formula	space group	theory	remark	result
RbAgSc2S4	P-6m2	WC	doubtful	hole effective mass (harmonic mean over directions) 0.597 m_e
K2ZnSiTe4	I-42m	N12	-	hole effective mass (harmonic mean over directions) 0.612 m_e; G<sub>VRH</sub> 10.40 GPa; Hill-averaged Young's modulus 26.19 GPa; elastic stiffness constant C<sub>11</sub> 29.30 GPa; elastic stiffness constant C<sub>12</sub> 12.68 GPa; elastic stiffness constant C<sub>13</sub> 6.79 GPa
RbKO	R-3m	DFT (PBEsol)	doubtful	hole effective mass (harmonic mean over directions) 3.503 m_e
InBi<sub>3</sub>Sb<sub>4</sub>O<sub>12</sub>	P1	DFT (r2SCAN)	-	hole effective mass (harmonic mean over directions) 2.091 m_e; maximum zone-centre vibrational frequency of the computational cell 698.3 cm⁻¹
SnGeS<sub>4</sub>	Pc	r²SCAN+D3(BJ)-ATM	-	hole effective mass (harmonic mean over directions) 0.794 m_e; maximum zone-centre vibrational frequency of the computational cell 413.0 cm⁻¹
ZnCd3Se2Te2	Amm2	DFT (r2SCAN)	-	hole effective mass (harmonic mean over directions) 0.231 m_e
BiSbSe<sub>2</sub>Te	Cm	vdW-DF3-opt1	doubtful: the gap is so narrow that the bands may be inverted	hole effective mass (harmonic mean over directions) 0.151 m_e
HgBe5S3Se3	P3m1	DFT (r2SCAN)	-	hole effective mass (harmonic mean over directions) 0.726 m_e
KNaLiVTe4	I-4	r²SCAN+D3(BJ)	-	hole effective mass (harmonic mean over directions) 0.773 m_e
K<sub>2</sub>ScInO<sub>4</sub>	P2/m	TASK	doubtful	hole effective mass (harmonic mean over directions) 1.421 m_e
Ti<sub>2</sub>N<sub>2</sub>O	Cmc2<sub>1</sub>	GAM	doubtful	hole effective mass (harmonic mean over directions) 2.025 m_e
Pb<sub>2</sub>Sn<sub>2</sub>Se<sub>2</sub>TeS	Cm	vdW-DF2	doubtful	hole effective mass (harmonic mean over directions) 0.249 m_e
YGaAlAs<sub>3</sub>	C222<sub>1</sub>	DFT (PBEsol)	-	hole effective mass (harmonic mean over directions) 1.037 m_e
BaSr<sub>3</sub>Ca<sub>4</sub>Sb<sub>4</sub>	Amm2	DFT (r2SCAN)	doubtful: the gap is so narrow that the bands may be inverted	hole effective mass (harmonic mean over directions) 1.854 m_e
CsCdP	P-6m2	v2-sregTM	-	hole effective mass (harmonic mean over directions) 0.215 m_e
Al<sub>5</sub>P<sub>3</sub>Sb<sub>2</sub>	R3m	r²SCAN+D3(BJ)	-	hole effective mass (harmonic mean over directions) 0.301 m_e
Ag2ZnSiSeS3	P1	hybrid DFT (HSE06)	doubtful	hole effective mass (harmonic mean over directions) 0.884 m_e
ZnAgRhH<sub>6</sub>	F-43m	optB88-vdW	-	hole effective mass (harmonic mean over directions) 0.839 m_e
CsTlZrF<sub>6</sub>	P312	DFT (PBEsol)	doubtful	hole effective mass (harmonic mean over directions) 5.749 m_e
LaGaTe2	Pmc21	LMBJ	-	hole effective mass (harmonic mean over directions) 0.409 m_e
Ca2Al3InO8	Pm	DFT (PBEsol)	doubtful	hole effective mass (harmonic mean over directions) 1.397 m_e
CuAl<sub>3</sub>N<sub>2</sub>S<sub>2</sub>	P-4m2	LAK	doubtful	hole effective mass (harmonic mean over directions) 1.749 m_e
In<sub>3</sub>Ga<sub>5</sub>P<sub>8</sub>	P3m1	DFT (PBEsol)	-	hole effective mass (harmonic mean over directions) 0.263 m_e; G<sub>VRH</sub> 41.68 GPa; Hill-averaged Young's modulus 105.6 GPa; elastic stiffness constant C<sub>11</sub> 133.8 GPa; elastic stiffness constant C<sub>12</sub> 49.30 GPa
Sr4H3F5	P-43m	DFT (PBEsol)	-	hole effective mass (harmonic mean over directions) 4.982 m_e; G<sub>VRH</sub> 32.00 GPa; Hill-averaged Young's modulus 81.30 GPa; maximum zone-centre vibrational frequency of the computational cell 903.1 cm⁻¹; mixing enthalpy with respect to Fm-3m SrF<sub>2</sub> and Fm-3m SrH<sub>2</sub> 2.150 meV atom⁻¹; Poisson's ratio (Voigt–Reuss–Hill average) 0.270